Q: What does AM05 give for V2Pt3 in Immm?
A: The average DOS within approximately ±0.2 eV of the Fermi level is 0.835 states/eV per atom.

Q: What does PET-OMat-S (machine-learned potential) give for Ge3Pt4V in I4/mmm?
A: The cell volume per atom is 16.0 A^3/atom.

Q: What does GGA-PBEsol give for Ga4IrRh in P4/mmm?
A: The cell volume per atom is 16.7 A^3/atom.

Q: What does r²SCAN give for Al4CoPd3Sr2 in P-4m2 (remark: doubtful)?
A: The E_f is -0.61 eV/atom.

Q: What does HISS give for Br4Np in I4_1/amd?
A: The magnetic moment per atom is 0.60 μ_B/atom.

Q: What does HSE give for Ag2YGaGeO6 in C2 (at 3 GPa)?
A: The calculated direct band gap is 2.949 eV and the m_h* (harmonic average over directions) is 1.601 m_0.

Task: estimate the PET-MAD-S 1.6 (machine-learned potential) result for ordered Nb2In0.5Ga0.5C in P-6m2 (-2.4% biaxial strain parallel to (0001)).
Answer: cell volume per atom 14.7 A^3/atom

Task: estimate the r²SCAN result for AlAuW2 in I4/mmm.
Answer: theoretical density 15.55 g/cm3, mean nearest-neighbour distance 2.687 Å, lattice constant a 3.800 Å, unit-cell edge length c 8.751 Å and average distance from the W site to its 12 nearest neighbors 2.827 Å

Q: What does HSE give for Al4Cu2Rh in Cmmm?
A: The average DOS within approximately ±0.2 eV of the Fermi level is 0.199 states/eV per atom.

Task: estimate the r²SCAN result for CuInPd2 in P4/mmm.
Answer: average DOS within approximately ±0.2 eV of the Fermi level 0.207 states/eV per atom and mean Fermi velocity ⟨v_F⟩ 6.292 10⁵ m/s

Task: estimate the PET-OMat-S (machine-learned potential) result for CoFePdV in Pmmm.
Answer: incompressibility 160 GPa

Task: estimate the PET-OMAD-S (machine-learned potential) result for PtNi3Si4 in Cmc21 (+1.5% shear strain between [100] and [010]).
Answer: strain energy per atom 0.890 meV atom⁻¹ and tangential stress 1.523 GPa

Q: What does TASK give for Rb2CaSe2O8 in R-3m (-1.5% biaxial strain in the (0001) plane) (remark: doubtful)?
A: The m_h* (harmonic average over directions) is 4.791 m_0.

Q: What does HSE give for Al5N2P2Sb in I-4m2?
A: The calculated bandgap is 0.00 eV.

Q: What does HSE06+D3 give for CTe2 in Cmce (at 0.5 GPa)?
A: The calculated bandgap is 1.00 eV.

Q: What does HSE give for BeCu2GeS4 in Fmm2?
A: The median optical transition energy is 7.163 eV and the relative energy vs. I-4 ordering is 32.82 meV atom⁻¹.

Q: What does r²SCAN give for Al6Co2IrRh2Ru in Pmm2 (ordered Pmm2 structure with 17% unlike-atom pairs)?
A: The average DOS within approximately ±0.4 eV of the Fermi level is 0.246 states/eV per atom, the spin polarisation of the electronic states near the Fermi level is 8.08 %, the highest spin magnetic moment among all atomic sites is 0.619 Bohr magnetons and the energy difference ΔE with respect to the Pmm2 arrangement having 33% dissimilar-atom pairs is -7.535 meV atom⁻¹.

Q: What does r²SCAN give for Cu3O5Sr2 in Immm (-2.25% biaxial strain parallel to (001))?
A: The average DOS within approximately ±0.2 eV of the Fermi level is 0.350 states/eV per atom and the mean in-plane stress (negative in compression) is -5.478 GPa.

Q: What does r²SCAN give for Ta3NbRu2 in P-1?
A: The cell volume per atom is 16.5 A^3/atom.

Q: What does HSE give for O6Pb2SnZr in P4/mmm?
A: The cell volume per atom is 13.9 A^3/atom.

Q: What does HSE06+D3 give for tetragonal BiOBr in P4/nmm?
A: The electron effective mass is 0.35 m_0.

Q: What does DFT-LDA give for BiCaF6 in C2/m?
A: The cell volume per atom is 13.9 A^3/atom.

Q: What does r²SCAN give for ordered In0.75Ga0.25As0.75Sb0.25 in Cm?
A: The cell volume per atom is 28.7 A^3/atom.

Task: estimate the TASK result for Cu2FePd in I-4m2.
Answer: magnetic moment per atom 0.93 μ_B/atom

Task: estimate the GGA-PBEsol result for MnP2W in P6_3/mmc.
Answer: cell volume per atom 13.2 A^3/atom

Q: What does GGA-PBEsol give for BiGeSe2Y4 in P2/m?
A: The cell volume per atom is 25.3 A^3/atom.

Task: estimate the MVS result for Mn2GeI6 in C2/m.
Answer: electron effective mass 1.29 m_0

Task: estimate the TPSS result for ordered In0.25Al0.75Sb0.5As0.5 in R3m (-0.75% biaxial strain parallel to (0001)).
Answer: calculated bandgap 0.00 eV

Task: estimate the r2SCAN+D4 result for C4H6N4O3Se2 in P-1.
Answer: calculated direct band gap 3.425 eV

Q: What does HSE06+D3(BJ) give for Hf2SnTe6 in C2/m?
A: The E_f is -0.66 eV/atom.

Q: What does BEEF-vdW give for Ba4CuO5 in I4/m (constrained to the Ca4CuO5 lattice)?
A: The highest spin magnetic moment among all atomic sites is 0.565 Bohr magnetons.

Task: estimate the r2SCAN+rVV10 result for CrO6Pd2 in C2/m (↑↓↑↓ spin stacking of (001) planes).
Answer: cell volume per atom 11.1 A^3/atom